TASK run on an Al vacancy near the interface of SiO2 on the polar faces of Al0.25Ga0.75N, 1.4 Å into the Al0.25Ga0.75N from interface 2, the N face, (000-1), of Al0.25Ga0.75N against SiO2, at a site bonded to 4 N (remark: one site in one model; one charge is only metastable; the defect moves or rebonds away from this site; includes a wider rearrangement of the stack; the same calculation in HSE06 missed its lab check) finished: energy of the +4/+3 transition level relative to the valence-band edge of Al₀.₂₅Ga₀.₇₅N = -0.47 eV